r2SCAN+SOC gives Rb2PbZnCl6 [R-3, #148] a VB spin splitting of 0.00 meV, a linear-in-k valence-band spin-splitting parameter of 0.00 eV Å, a spin splitting of the conduction band of 0.00 meV and a spin-splitting parameter α of the conduction band of 0.00 eV Å.
r2SCAN+rVV10 predicts that BaCa2Te3 [P-3m1, #164] has a rate of change of the band gap with pressure of -67.8 meV/GPa, a theoretical dE_g/d ln V of 2.58 eV, a theoretical volume deformation potential of the minimum direct band gap of 1.74 eV and a modulus of hydrostatic compression of 38.1 GPa.